Calculated properties

Rb-K-Hg-Bi compound Rb<sub>2</sub>K<sub>2</sub>HgBi<sub>2</sub> (R-3m, rhombohedral) | r2SCAN+rVV10 | quadrupole coupling size (K) 1.28 MHz | highest NQR line (K) 0.639 MHz | field gradient Vzz (Bi) 59.0 ×10²¹ V/m² | field gradient's asymmetry (Bi) 0.00 | quadrupole coupling size (Bi) 602 MHz | highest NQR line (Bi) 100 MHz
Ba<sub>2</sub>ZrTcO<sub>6</sub> (barium zirconium technetium oxide) (Fm-3m, cubic) | r²SCAN | electrons per atom (filled shells, Ba 5p) 5.9 | band centre from the valence band top (filled shells, Ba 5p) -12.03 eV | electrons per atom (filled shells, Zr 4d) 1.9 | band centre from the valence band top (filled shells, Zr 4d) -4.43 eV | electrons per atom (filled shells, Tc 4d) 4.7 | band centre from the valence band top (filled shells, Tc 4d) -3.60 eV
ScRu2Ga (P4/mmm) | r²SCAN | electrons per atom (filled shells, Sc 3d) 1.8 | band centre from the Fermi level (filled shells, Sc 3d) -2.26 eV | electrons per atom (filled shells, Ru 4d) 7.5 | band centre from the Fermi level (filled shells, Ru 4d) -1.90 eV | electrons per atom (filled shells, Ga 4s) 1.0 | band centre from the Fermi level (filled shells, Ga 4s) -7.06 eV
Y-Zr-Zn compound YZr<sub>2</sub>Zn (Immm, orthorhombic) | r²SCAN | mean Bader basin volume (Y) 17.9 Å³ | mean Bader basin volume (Zr) 24.6 Å³ | mean Bader basin volume (Zn) 25.0 Å³
Na<sub>3</sub>Tl<sub>3</sub>PuBr<sub>8</sub> (sodium thallium plutonium bromide) (R-3m, rhombohedral) | r2SCAN+rVV10 | energy above hull 87 meV/atom | cohesive energy 3.16 eV/atom | density 5.33 g/cm³ | formation energy with spin-orbit coupling -1.376 eV/atom
BaSrCaAg (P4mm) | r²SCAN | electrons per atom (filled shells, Ba 5p) 6.0 | band centre from the Fermi level (filled shells, Ba 5p) -14.46 eV | electrons per atom (filled shells, Ag 4d) 9.9 | band centre from the Fermi level (filled shells, Ag 4d) -4.86 eV
Tl<sub>3</sub>CaCd<sub>2</sub>F<sub>9</sub> (thallium calcium cadmium fluoride) (P-3m1, trigonal) | r2SCAN+SOC | valence spin splitting 0.00 meV | valence spin splitting coefficient α 0.00 eV Å | conduction spin splitting 0.00 meV | conduction spin splitting coefficient α 0.00 eV Å
K2PmHoTe4 (P2/m) | HSE06 (remark: 4f levels left out) | calculated least direct gap 1.86 eV | calculated band gap with spin-orbit coupling 1.56 eV | calculated least direct gap with spin-orbit coupling 1.56 eV
Y-Sc-Ga compound Y<sub>3</sub>ScGa<sub>2</sub> (Ibam, orthorhombic) | r²SCAN | electrons per atom (filled shells, Y 4d) 2.0 | band centre from the Fermi level (filled shells, Y 4d) -1.44 eV | electrons per atom (filled shells, Sc 3d) 1.8 | band centre from the Fermi level (filled shells, Sc 3d) -1.21 eV | electrons per atom (filled shells, Ga 4s) 1.2 | band centre from the Fermi level (filled shells, Ga 4s) -6.15 eV
C9H11CuNO3 (P-1) | r2SCAN+rVV10 | hole mass (at 10° from [101]) 46 m_e
V-Ru-Zn compound V<sub>4</sub>Ru<sub>5</sub>Zn (P4/mmm, tetragonal) | r²SCAN | states at the Fermi level 0.73 per eV per atom
SrSi2B2O8 (Pnma) | r²SCAN | elastic constant (C11) 113 GPa | elastic constant (C12) 84.7 GPa | elastic constant (C13) 36.1 GPa | elastic constant (C22) 225 GPa | elastic constant (C23) 70.5 GPa | elastic constant (C33) 228 GPa
C<sub>13</sub>H<sub>11</sub>BrO<sub>5</sub> (P-1, triclinic) | r2SCAN+rVV10 | energy above hull 271 meV/atom | cohesive energy 5.02 eV/atom | density 1.83 g/cm³
La<sub>3</sub>Ru<sub>2</sub>Pd<sub>2</sub>Ge<sub>4</sub> (lanthanum ruthenium palladium germanide) (Immm, orthorhombic) | r²SCAN | interband ε2 (3 eV) 13 | interband ε2 (5 eV) 8.8
Ca<sub>6</sub>Si<sub>2</sub>Sb (Immm, orthorhombic) | r²SCAN | calculated band gap 0.0 eV
Ba<sub>6</sub>Bi<sub>2</sub>PN (P2<sub>1</sub>/c, monoclinic) | r2SCAN+rVV10 | nearest neighbours (Ba–N) 2.78 Å | nearest neighbours (Ba–P) 3.11 Å | nearest neighbours (Ba–Bi) 3.55 Å
LiTi<sub>2</sub>I<sub>6</sub> (lithium titanium iodide) (P-1, triclinic) | r2SCAN+U+rVV10 | mean Bader charge (Li) 0.90 e | mean Bader charge (Ti) 1.50 e | mean Bader charge (I) -0.65 e
C<sub>30</sub>H<sub>18</sub>O<sub>6</sub> (P-1, triclinic) | r2SCAN+rVV10 | mean Bader basin volume (C) 10.6 Å³ | mean Bader basin volume (H) 6.4 Å³ | mean Bader basin volume (O) 13.4 Å³
ordered RbI<sub>0.75</sub>Br<sub>0.25</sub> (Cmmm, orthorhombic) | r2SCAN+rVV10 | distance to the next valence band 0.00 eV
Ba2Zn3Sb2O2 (I4/mmm) | r²SCAN | states at Fermi level with spin-orbit coupling 0.03 per eV per atom
Rb<sub>3</sub>Mg<sub>2</sub>PuCl<sub>9</sub> (rubidium magnesium plutonium chloride) (P-3m1, trigonal) | r2SCAN+rVV10 shifted to the HSE06 gap | calculated onset above band gap 0.36 eV | onset of direct absorption at 10 per μm 7.46 eV | direct absorption at 589 nm 1.6 per μm | efficiency of an ideal solar cell 0.5 μm thick by direct absorption 21.1 %
double perovskite Cs₂NaBiBr₆ | r2SCAN+rVV10 | volume 36 Å³/atom
BaPb<sub>3</sub>I<sub>8</sub> (barium lead iodide) (R-3m, rhombohedral) | r2SCAN+rVV10 | mean Bader basin volume (Ba) 28.2 Å³ | mean Bader basin volume (Pb) 27.4 Å³ | mean Bader basin volume (I) 52.1 Å³
Sc-Hf-Zr compound Sc<sub>5</sub>HfZr<sub>2</sub> (Pbam, orthorhombic) | r²SCAN | calculated band gap 0.0 eV